Computed values

Within HSE06 (partly with r²SCAN force constants) + T-matrix and Boltzmann transport, Mo on Si's site in 3C-SiC in F-43m (neutral, 2 unpaired electrons) (remark: the same calculation in r2SCAN missed its lab check; leaves out scattering by the defect's spin or reorientation; may not be converged in the phonon mesh; from a small supercell, whose images affect the defect strongly) is found to have a phononic thermal conductivity at 300 K with 1 × 10¹⁷ defects per cubic centimeter of 536 W m⁻¹ K⁻¹, a κ_L at 300 K with 1 × 10¹⁸ defects/cm³ of 505 W m⁻¹ K⁻¹, a lattice heat conductivity for 1 × 10¹⁹ defects per cubic centimeter at 300 K of 406 W m⁻¹ K⁻¹ and a lattice thermal conductivity κ_L (300 K, 1e20 defects/cm³) of 224 W m⁻¹ K⁻¹.